Simulation summary

- Ca$_{5}$ScMg$_{6}$ (Immm, No. 71): DFT (r2SCAN) heat of formation -0.1 eV/atom
- Mn(SO$_{4}$)Cl (C2/c, No. 15): r2SCAN+U hole eff. mass (11° from [101]) 3.3 mₑ, hole effective mass along [010] 7.2 mₑ, hole eff. mass (10° from [10−1]) 7.4 mₑ
- Rb$_{5}$SiAs$_{3}$ (Pnma, No. 62): r2SCAN+rVV10 44 component of the elastic stiffness tensor in Voigt notation 10.1 GPa, 55 component of the elastic stiffness tensor in Voigt notation 7.7 GPa, 66 component of the elastic stiffness tensor in Voigt notation 11.0 GPa
- PtSn4 (Ccce): DFT (r2SCAN) 11 component of the elastic stiffness tensor in Voigt notation 136 GPa, 12 component of the elastic stiffness tensor in Voigt notation 47.8 GPa, 13 component of the elastic stiffness tensor in Voigt notation 39.1 GPa, 22 component of the elastic stiffness tensor in Voigt notation 108 GPa, 23 component of the elastic stiffness tensor in Voigt notation 45.7 GPa, 33 component of the elastic stiffness tensor in Voigt notation 130 GPa
- Ca$_{2}$Pt$_{4}$P$_{3}$ (I-4m2, No. 119): DFT (r2SCAN) Pt–P nearest-neighbor distance 2.28 Å, Ca–P nearest-neighbor distance 3.08 Å
- Ba$_{2}$Pb$_{2}$Cu$_{2}$TaO$_{8}$Cl (P4/mmm, No. 123): hybrid DFT (HSE06) largest absolute integrated magnetization in any Cu atomic sphere 0.70 μ_B
- IrH2F6 (P21/c): r2SCAN+rVV10 net magnetization 0.0 μ_B/atom
- La$_{5}$O$_{4}$F$_{7}$ (C2, No. 5): DFT (r2SCAN) ΔE(VB1–VB2) 0.02 eV
- La$_{2}$Pd$_{4}$AlSn (P-3m1, No. 164): DFT (r2SCAN) G 30.0 GPa, tensile modulus 80.9 GPa, Poisson's ratio σ 0.35, density ρ 8.19 g/cm3, bulk modulus 86.4 GPa, A$_{U}$ 0.13
- SrAlSiH (P3m1, No. 156): DFT (r2SCAN) m$_{h}$* (ab plane) 0.67 mₑ, effective mass of holes in the c direction 0.72 mₑ
- Na$_{2}$CuPt$_{2}$O$_{6}$ (C2/m, No. 12): hybrid DFT (HSE06) theoretical direct gap E$_{g}$^dir 3.43 eV, theoretical SOC-corrected band gap 3.43 eV
- CuUO4 (P21/c): DFT (r2SCAN) net magnetization 0.0 μ_B/atom
- Ba$_{2}$MgFe$_{2}$B$_{2}$P$_{4}$O$_{18}$ (P1, No. 1): r2SCAN+U net magnetization 0.0 μ_B/atom
- Co$_{5}$Ni$_{3}$ (Cmmm, No. 65): DFT (r2SCAN) Re(ε) at 633 nm -9.5, dielectric loss factor ε″ at 633 nm wavelength 20
- Na3CeU2N6 (C2/m): DFT (r2SCAN) distance to the convex hull 4 meV/atom, cohesive energy E$_{c}$ 5.13 eV/atom, density ρ 7.03 g/cm3, formation energy with SOC -1.259 eV/atom
- GdCuSi (P6$_{3}$/mmc, No. 194): DFT (r2SCAN) imaginary part of the interband dielectric function at 3 eV 8.1, imaginary part of the interband dielectric function at 5 eV 9.8